Calculated properties

cubic HfN (space group Fm-3m), Mo diffusion via vacancies, substituting for Hf, as a complex with a vacant Hf site
functional: RPBE on r2SCAN geometries
remark: not checked against measurements
solute–vacancy binding enthalpy at 0 K (positive when the pair is bound): 0.13 eV

monoclinic HfO2 (space group P21/c), defect pair of interstitial H and F substituting for O, on O bonded to 3 Hf at 2.08 Å on average, magnetization 1 μB per cell at charge +1 and 0 μB per cell at charge 0, not the lowest-energy form at charge +1
functional: HSE06 + one-dimensional multiphonon theory
remark: one charge is never the lowest (negative U); one vibration describes it poorly; the host also self-traps holes; such values missed their lab check badly, and real capture can be far faster
hole capture cross-section σp at 300 K via direct multiphonon emission, defect charge q = 0 before capture: 1.6e-16 cm²
hole capture cross-section σp at 150 K via direct multiphonon emission, defect charge q = 0 before capture: 1.8e-16 cm²
hole capture cross-section σp at 450 K via direct multiphonon emission, defect charge q = 0 before capture: 1.7e-16 cm²
direct multiphonon hole capture coefficient at 300 K for the defect in charge state 0: 1e-09 cm³/s
Ea(σp) near 300 K, q = 0 before capture: 0.00 eV

an O vacancy near the interface of amorphous HfO2 on amorphous InGa3Zn2O8, 6.3 Å into the amorphous InGa3Zn2O8 from interface 2, at a site bonded to 3 Ga + 1 Zn, Fermi level at the VBM of amorphous InGa3Zn2O8, against O2 molecules
functional: r2SCAN
remark: one site in one model; a nearby site is lower; a lower state of another sort isn't counted; a lower structure may be missing; not checked against measurements
formation energy of the defect with charge q = +2: 1.28 eV

HfF4 (100), reaction HfCl* + 3 F* → Hf vacancy + HfF3Cl(g) at a top Hf atom (originally bonded to 6 F), simulation cell with a 1.52 nm² cross-section parallel to the surface
functional: HSE06-D3(BJ)//r2SCAN+rVV10
remark: not checked against measurements
E_des of the etch product: 3.20 eV

a-In–Ga–Zn–O with cation ratio In:Ga:Zn = 1:3:2, O atom (neighbours Ga at 1.85 Å (which has 4 O), Ga at 1.99 Å (4 O), Zn at 1.99 Å (4 O), In at 2.37 Å (5 O); 2.45 Å from the defect) at an O vacancy (charge 0; the missing O was bonded to 2 In and 1 Ga; nearest metals In at 1.6 Å, Ga at 1.9 Å, In at 2.0 Å, Ga at 3.2 Å and Ga at 3.2 Å), broadened by 1 eV, energy scale aligned to the experimental peak of ZnO
functional: r2SCAN with half a core hole
remark: not checked against measurements; a learned potential made the glass
O K-edge absorption cross section at the 1st of 2 peaks: 1.30 Mb
O K-edge XAS peak cross-section (peak 2 of 2): 0.48 Mb

TaBr2 adsorbed on Al-terminated Al3Ta(110)
functional: rev-vdW-DF2
remark: this method missed its lab check
formation energy with Ta(s), HBr(g) and H2(g) as reference states: -2.41 eV

ionization of [Ru(C6H5N3)(H2O)5]²⁺ in water to H⁺ and the conjugate base [Ru(C6H4N3)(H2O)5]⁺, ligand, in any protonation state: benzotriazole
functional: PBE0-D3(BJ)/SMD//B3LYP-D4 with 12 explicit outer waters
remark: the same calculation in ωB97M-V/SMD missed its lab check; the method's mean absolute error on like measurements is 2.2 log units
acid dissociation constant (pKa) at 25 °C: 2.8

single antimony atom substituted into the platinum lattice 4.6 Å beneath the (111) face
functional: rev-vdW-DF2
Sb height above the topmost atoms of the clean surface: -4.50 Å
Sb off-centering distance: 0.07 Å
shortest Sb–Pt distance: 2.78 Å
Bader effective charge of Sb: 1.09 e
max. host atom displacement: 0.09 Å

bare TiO2 rutile (110) surface, C atom (in C3H9Si; bonded to 3 H and Si; C-Si 1.86 Å; one of 2 alike) of the adsorbed product of the step SiMe3(NMe2) → SiMe3* + NMe2*, θ = 0.87 nm⁻²
functional: r2SCAN on r2SCAN+rVV10 geometries
remark: the product may have lower forms
ground-state Bader charge of C: -0.77 e
Bader charge on core-ionised C, counting the hole's positive charge: -1.43 e
screening electrons gained by the adsorbate with the core hole (Bader count, which overstates charge transfer): 0.14

amorphous InGaZnO4 of low density (5.53 g/cm³), O atom (bonded to 1 Ga and 3 Zn; 3.57 Å from the defect) at an O vacancy holding one H (charge +1; as H on metal; the missing O was bonded to 1 In, 1 Ga and 1 Zn; nearest metals Zn at 1.9 Å, In at 2.1 Å, Ga at 2.7 Å, Zn at 3.4 Å and Zn at 3.4 Å)
functional: HSE06 on r2SCAN geometries
remark: such values missed their lab check; a learned potential made the glass; includes a lasting rearrangement of the glass
nuclear quadrupole coupling constant C_Q of ¹⁷O: 2.00 MHz

amorphous In-Ga oxide (In:Ga = 3:1), O atom (bonded to 2 In and 1 Ga; 3.11 Å from the defect) at interstitial H (charge -1; as a hydroxyl; nearest metals Ga at 2.5 Å, In at 2.6 Å, In at 2.9 Å, Ga at 3.0 Å and In at 3.1 Å)
functional: r2SCAN
remark: such values missed their lab check; a learned potential made the glass; metals trap two of the electrons, and in HSE06 such forms are almost never as stable as charge +1
nuclear quadrupole coupling constant C_Q of ¹⁷O: 6.03 MHz
EFG asymmetry parameter η: 0.40

WCl6 adsorbed on α-quartz SiO2(0001) with 9.7 × 10¹⁴ geminal silanols per cm², non-dissociative adsorption, θ = 0.70 nm⁻²
functional: r2SCAN+rVV10
d_min(Cl_ads···H_surf), nonbonded: 2.91 Å
largest adsorption-induced change in W-Cl bond length: 0.005 Å